With HSE12s, we obtain for K2TeI6 [R-3] a calculated minimum direct band gap of 2.418 eV.
Calculations on monoclinic LaTaO4 [P21/c] with MACE-MPA-0 (machine-learned potential) yield a ΔH$_f$ of -3.4 eV atom⁻¹.